DFT results

Within DFT-r2SCAN, SrAuBi (P63mc) is found to have a bulk modulus of 44 GPa. Within DFT-PBE, Ta3ReRu2 (P-3m1) is found to have a bulk modulus of 261 GPa. Re2B3 (P63/mmc) was studied in DFT-PBE, where its bulk modulus equals 343 GPa. Within DFT-r2SCAN, Rb$_{2}$SrTa$_{2}$O$_{7}$ (I4/mmm) is found to have a bulk modulus of 97 GPa.